LAK on r2SCAN geometries run on melt-quenched amorphous InGaZnO4 (quench rate 270 K/ps), O atom (bonded to 1 In and 2 Ga at 1.83 to 2.18 Å), pristine structure from quench run 4 (remark: such values missed their lab check; a learned potential made the glass) finished: quadrupole coupling C_Q of ¹⁷O = 4.19 MHz